Simulation summary

r²SCAN run on orthorhombic As1 Ni1 Sc2 (space group Amm2) finished: magnetic moment per atom = 0.00 Bohr magnetons per atom